Computed values

C<sub>16</sub>H<sub>12</sub>N<sub>2</sub>O<sub>8</sub>PtS<sub>4</sub> [P-1, #2] by HSE06+D3(BJ) (remark: doubtful: the cell isn't fully relaxed) → computed energy band gap 1.96 eV
Bi<sub>2</sub>O<sub>5</sub>S [P1, #1] by SevenNet-l3i5 (machine-learned potential) → softest optical mode frequency at q = 0 (negative if unstable) 60.19 cm^-1
CrPd<sub>6</sub>Rh [P4/mmm, #123], (110) biaxial strain, ε<sub>∥</sub> = -3%, ε<sub>⊥</sub> = 0 by r2SCAN+rVV10 (remark: doubtful) → net spin moment 0.00 μ_B/atom
AlAs<sub>4</sub>Ga<sub>5</sub>Sb<sub>2</sub> [P3m1, #156], -2.4% (0001) biaxial strain by r²SCAN → cell volume per atom 23.8 A^3/atom
MnSe [R-3m, #166] by GGA-PBEsol → maximum local spin moment 4.081 μ_B
O<sub>6</sub>PbSr<sub>2</sub>Zr [P2<sub>1</sub>/c, #14] by r²SCAN → average Pb-site bond length (6 nearest neighbors) 2.175 Å
KCO<sub>2</sub>H [Cmcm, #63], -2% (100) biaxial strain by PET-OMat-S (machine-learned potential) → cell volume per atom 14.3 A^3/atom
Cu<sub>5</sub>Hg [P-62m, #189] by GGA-PBEsol → K<sub>0</sub> 147 GPa
Ag<sub>3</sub>Ru<sub>4</sub> [R-3m, #166] by GGA-PBEsol → cell volume per atom 14.8 A^3/atom
MoS<sub>2</sub>Se<sub>2</sub>Te<sub>2</sub>W<sub>2</sub> [P3m1, #156], (0001) biaxial strain, ε<sub>∥</sub> = +3%, ε<sub>⊥</sub> = 0 by r2SCAN+D3(BJ) → nearest-neighbor distance averaged over all atoms 2.576 Å, distance from tungsten to the closest atom in its first coordination shell 2.470 Å, longest center-to-vertex distance in the W coordination polyhedron 2.558 Å
PdS<sub>6</sub>Ta<sub>2</sub> [C2/m, #12], +1.5% (001) biaxial strain by r2SCAN+D3(BJ) → E<sub>strain</sub> 3.288 meV per atom, mean in-plane normal stress in the tension-positive convention 1.852 GPa
F<sub>6</sub>Re [R-3, #148], P = 2 GPa by HSE06+D3(BJ) → computed energy band gap 1.78 eV
Sr2AuO2I [R-3m], on the lattice of Ba2AuO2I by MGGAC → computed E<sub>g</sub> (direct) 2.793 eV
ordered Ag<sub>2</sub>CdSi<sub>0.5</sub>Ge<sub>0.5</sub>Se<sub>2</sub>Te<sub>2</sub> [C2, #5] by GGA-PBEsol (remark: doubtful: the gap is so narrow that the bands may be inverted) → hole eff. mass (directional harmonic avg.) 0.135 m₀
BaIrK<sub>2</sub>O<sub>4</sub> [I-4m2, #119], -1% (001) biaxial strain by M06-SX → maximum local spin moment 1.836 μ_B
Ti3Ru4Pt2Al3 [P-3m1] by TM (remark: doubtful: it includes the strain energy of another functional's geometry) → formation energy -0.88 eV per atom